PBE0-D3(BJ)/SMD//B3LYP-D4 run on the aqueous cleavage of the Si-Si bond of SiH3-SiH3 (a cluster model of silicon) by F⁻, 3 further explicit waters, etchant at 1 mol/L, associative path (remark: this method missed its lab check; the change with temperature is unreliable) finished: log10 of the Eyring rate per bond in s⁻¹ (80 °C, 1 mol/L of etchant) = -2.6
ωB97M-V/C-PCM//B3LYP-D4 run on aqueous cleavage of the Si-H bond of SiH(SiH3)2-H (a cluster model of silicon) by HO2⁻ (keeping its O-O bond), extra explicit waters: 3, etchant: 1 M, mechanism: associative (remark: this method missed its lab check; the change with temperature is unreliable) finished: log10 of the Eyring rate per bond in s⁻¹ (80 °C, 1 mol/L of etchant) = 1.2
PBE0-D3(BJ)/SMD//B3LYP-D4 run on the aqueous cleavage of the Si-O bond of Si(OH)3-OSi(OH)3 (a cluster model of SiO2) by F⁻, 4 further explicit waters, etchant at 1 mol/L, associative path (remark: this method missed its lab check; the change with temperature is unreliable) finished: log10 of the Eyring rate per bond in s⁻¹ (80 °C, 1 mol/L of etchant) = 3.4
LC-ωPBE-D3(BJ)/SMD//B3LYP-D4 run on aqueous cleavage of the Si-Si bond of SiH3-SiH3 (a cluster model of silicon) by HO2⁻ (keeping its O-O bond), extra explicit waters: 3, etchant: 1 M, mechanism: associative (remark: this method missed its lab check; the change with temperature is unreliable) finished: log10 of the Eyring rate per bond in s⁻¹ (80 °C, 1 mol/L of etchant) = 0.5